Computed values

| crystal | space group | method | theoretical E_gap [eV] |
|---|---|---|---|
| ZrRuNiMg | F-43m | optB88-vdW | 0.00 |